{"compound": "κ-AlCCo3", "space_group": "Pm-3m", "system": "+4.5% shear strain between [110] and [001]", "method": "DFT (PBEsol)", "total energy per atom referenced to zero strain [meV/atom]": 6.207, "shearing stress (τ) [GPa]": 4.429}
{"compound": "HfO4Sn", "space_group": "Cmmm", "system": "+2% biaxial strain in the (001) plane", "method": "PET-OMat-S (machine-learned potential)", "total energy per atom referenced to zero strain [meV/atom]": 9.385, "mean in-plane normal stress in the tension-positive convention [GPa]": 5.745}